First-principles data

According to TASK, an N vacancy near the interface of SiO2 on Si3N4 (model 2) (interface 2, depth 6.3 Å into a-Si₃N₄, 3 silicon neighbors) (remark: one site in one model; a metastable level in HSE06; the glass itself may hold the carrier; the same calculation in HSE06 missed its lab check) has a (+2/0) charge transition level above the VBM of amorphous Si₃N₄ of 0.99 eV.